Calculated properties

crystal & symmetry & system & method & remark & result \\
\hline
Ag2In2GeSe6 & Cc & V substituting for Ge, 1 in 4 & r2SCAN+D3(BJ) & - & net spin moment of the cell 1 μB; largest spin moment on one atom 1.049 μB \\
Mg$_{2}$InAl$_{3}$O$_{8}$ & C2/m & neutral vacant Al site (6-fold site), 28-atom host supercell & LAK & - & net spin moment of the cell 3 μB; largest spin moment on one atom 0.604 μB \\
Bi$_{3}$InSe$_{6}$ & Cm & Hf atom occupying a Bi lattice site (site 1 of 3), substituted fraction x = 1/9 & rVV10 & doubtful: the moment doesn't fit the electron count, so bands are partly filled on this k-mesh & net spin moment of the cell 0.777 μB; largest spin moment on one atom 0.065 μB \\
TiVO$_{4}$ & Pca2$_{1}$ & Fe atom occupying a vanadium lattice site, substituted fraction x = 1/8 & DFT-HSE06 & - & net spin moment of the cell 11 μB; largest spin moment on one atom 4.138 μB \\
iron vanadate & I$\bar{4}$m2 & N atom occupying an O lattice site, substituted fraction x = 1/16 & DFT (LDA) & - & net spin moment of the cell 1 μB; largest spin moment on one atom 3.802 μB \\
Ti$_{6}$Ga$_{2}$C & Fm$\bar{3}$m & Si atom occupying a Ga lattice site, substituted fraction x = 1/8 & DFT-PBEsol & doubtful & net spin moment of the cell 4.716 μB \\
alpha-cristobalite germanium dioxide & P4$_{1}$2$_{1}$2 & neutral vacant Ge site, 24-atom host supercell & DFT-r2SCAN & - & net spin moment of the cell 4 μB; largest spin moment on one atom 0.857 μB \\
CrPd14Ga & P4/mmm & neutral Pd vacancy (site 3 of 5), 32-atom cell & DFT-r2SCAN & doubtful & net spin moment of the cell 4.408 μB \\
Rh$_{7}$Ni$_{2}$ & P$\bar{3}$1m & Pt atom occupying a Ni lattice site, substituted fraction x = 1/6 & DFT-HSE06 & doubtful & net spin moment of the cell 13.33 μB \\
Na$_{2}$ScSbTe$_{4}$ & P2/m & Ti atom occupying a Sb lattice site, substituted fraction x = 1/4 & r2SCAN+rVV10 & - & net spin moment of the cell 1 μB; largest spin moment on one atom 0.996 μB \\
LiFeAs$_{2}$O$_{7}$ & C2 & Bi atom occupying an As lattice site, substituted fraction x = 1/6 & DFT-PBEsol & - & net spin moment of the cell 15 μB; largest spin moment on one atom 3.967 μB \\
Ba2SrB2O6 & C2/m & neutral B vacancy, 33-atom cell & r2SCAN+rVV10 & - & net spin moment of the cell 3 μB; largest spin moment on one atom 1.019 μB \\
CaTaNO2 & I4/mcm & Mo substituting for Ta, 1 in 8 & SOGGA & - & net spin moment of the cell 1.001 μB; largest spin moment on one atom 0.746 μB \\
Cd3SSeTe & Cc & Bi substituting for Te, 1 in 6 & DFT-r2SCAN & doubtful & net spin moment of the cell 0.333 μB; largest spin moment on one atom 0.102 μB \\
In$_{2}$S$_{2}$Te & I4$_{1}$md & Sb atom occupying a S lattice site, substituted fraction x = 1/12 & DFT-PBEsol & doubtful & net spin moment of the cell 0.115 μB; largest spin moment on one atom 0.028 μB \\
NaAgC$_{2}$N$_{2}$ & R$\bar{3}$m & Cd atom occupying an Ag lattice site, substituted fraction x = 1/4 & DFT (LDA) & doubtful & net spin moment of the cell 0.000 μB; largest spin moment on one atom 0.000 μB \\